| Compound | Symmetry | Functional | Result |
|---|---|---|---|
| KY(SO4)2 | R-3 | r2SCAN + SOC | energy separation of the spin-split valence bands 0.00 meV; linear spin-splitting coefficient for holes 0.00 eV Å; spin-orbit-induced spin splitting in the conduction band 0.00 meV; linear spin-splitting coefficient of the conduction band 0.00 eV Å |
| SrRh5P3 (strontium rhodium phosphide) | Cmcm, orthorhombic | r2SCAN | ρλ product along the least favorable axis 40.7 ×10⁻¹⁶ Ω m² |
| CaNb(PO4)2 | C2/m | r2SCAN | maximum local spin magnetic moment μ_spin within a sphere 0.46 μB |
| intermetallic Ca2La2Pt3 | R-3m, rhombohedral | r2SCAN | electric field gradient Vzz at Ca 1.88 ×10²¹ V/m²; (Vxx − Vyy)/Vzz at the Ca site 0.00; magnitude of the Ca quadrupole coupling constant 1.85 MHz; highest zero-field quadrupole resonance frequency of the Ca nuclei 0.397 MHz; electric field gradient Vzz at La -4.16 ×10²¹ V/m²; (Vxx − Vyy)/Vzz at the La site 0.00 |
| intermetallic Eu3Pd2 | R-3, rhombohedral | r2SCAN+U | θCW 115 K |
| intermetallic CaScAu2 | P4/mmm, tetragonal | r2SCAN | wavelength at the reflectance minimum 520 nm; dip reflectivity R_dip 31 % |
| CaNb4O6 (calcium niobium oxide) | P4/mmm, tetragonal | HSE06 | calculated energy gap 0.00 eV |
| Au5InSb (gold indium antimonide) | P4/mmm, tetragonal | r2SCAN | Au 5d orbital occupancy per atom 9.7; occupied Au 5d band center relative to the Fermi level -4.66 eV; In 5s orbital occupancy per atom 1.4; occupied In 5s band center relative to the Fermi level -6.16 eV; In 5p orbital occupancy per atom 2.4; occupied In 5p band center relative to the Fermi level -4.32 eV |
| Ti7NiC5 (titanium nickel carbide) | Cmcm, orthorhombic | r2SCAN | Ti 3d orbital occupancy per atom 2.8; occupied Ti 3d band center relative to the Fermi level -2.59 eV; Ni 3d orbital occupancy per atom 8.8; occupied Ni 3d band center relative to the Fermi level -2.46 eV; C 2p orbital occupancy per atom 3.4; occupied C 2p band center relative to the Fermi level -3.14 eV |
| AgAuGa4 | P4/mmm | r2SCAN | imaginary part of the interband dielectric function at 0.5 eV 52; imaginary part of the interband dielectric function at 0.75 eV 30; imaginary part of the interband dielectric function at 1 eV 24; imaginary part of the interband dielectric function at 1.25 eV 23; imaginary part of the interband dielectric function at 1.5 eV 20; imaginary part of the interband dielectric function at 2 eV 36 |
| YZrAu6 | Pmm2 | r2SCAN | ΔEf -0.65 eV atom⁻¹ |
| intermetallic Y2Ir2Ga | Immm, orthorhombic | r2SCAN | ΔEf -0.94 eV atom⁻¹ |